Calculations on the elementary step CH2C(C)CO* + * → CH2CC* + CO* on Ru(10-15) with rev-vdW-DF2 yield a C-C distance in the transition state (breaking bond) of 1.72 Å, a magnitude of the transition state's imaginary frequency (rigid slab) of 352 cm-1, a net Bader charge on the adsorbate in the transition state of -0.93 e and a zero-point correction to the forward barrier of -0.05 eV.
Calculations on the reaction chain-C6* → 2 CCC* on Ni/Si-terminated NiSi(111) (chain-C6: a chain of bare carbon atoms) with rev-vdW-DF2 (remark: the surface itself rearranges; the barrier may be too low, as DFT didn't follow the whole path) yield a C-C distance in the transition state (breaking bond) of 2.43 Å, a magnitude of the transition state's imaginary frequency (rigid slab) of 206 cm-1, a net Bader charge on the adsorbate in the transition state of -4.99 e and a zero-point correction to the forward barrier of -0.08 eV.
With rev-vdW-DF2, we obtain for the elementary step CH3C(CH2)(CH3)N* + * → CH3C(CH3)N* + CH2* on Mo(110) a C-C distance in the transition state (breaking bond) of 2.11 Å, a magnitude of the transition state's imaginary frequency (rigid slab) of 364 cm-1, a net Bader charge on the adsorbate in the transition state of -1.41 e and a zero-point correction to the forward barrier of -0.09 eV.
With rev-vdW-DF2, we obtain for the ring opening of cyclic C6* to a C6* chain on the Ir(111) surface (chain-C6: a chain of bare carbon atoms, ring-C6: a ring of bare carbon atoms) a C-C distance in the transition state (breaking bond) of 2.31 Å, a magnitude of the transition state's imaginary frequency (rigid slab) of 456 cm-1, a net Bader charge on the adsorbate in the transition state of -1.12 e and a zero-point correction to the forward barrier of -0.10 eV.
Calculations on the reaction cyclo[CCCHCHCH]* → CCHCHCHC* on Rh(211) with rev-vdW-DF2 yield a C-C distance in the transition state (breaking bond) of 1.85 Å, a magnitude of the transition state's imaginary frequency (rigid slab) of 286 cm-1, a net Bader charge on the adsorbate in the transition state of -0.59 e and a zero-point correction to the forward barrier of -0.07 eV.
With rev-vdW-DF2, we obtain for CC(C)NH2(a) → CCNH2(a) + C(a) on the cobalt (0001) surface a C-C distance in the transition state (breaking bond) of 1.99 Å, a magnitude of the transition state's imaginary frequency (rigid slab) of 364 cm-1, a net Bader charge on the adsorbate in the transition state of -0.97 e and a zero-point correction to the forward barrier of -0.07 eV.
With rev-vdW-DF2, we obtain for cyclo[C(CHC)CHCHCHCH]* → CHCHC(CHC)CHCH* on Ni(111) a C-C distance in the transition state (breaking bond) of 2.06 Å, a magnitude of the transition state's imaginary frequency (rigid slab) of 372 cm-1, a net Bader charge on the adsorbate in the transition state of -1.00 e and a zero-point correction to the forward barrier of -0.10 eV.
With rev-vdW-DF2, we obtain for the reaction CHCHCHCC* → CHCHCH* + C2* on Al-terminated θ-CuAl2(001) a C-C distance in the transition state (breaking bond) of 2.44 Å, a magnitude of the transition state's imaginary frequency (rigid slab) of 66 cm-1, a net Bader charge on the adsorbate in the transition state of -4.02 e and a zero-point correction to the forward barrier of -0.07 eV.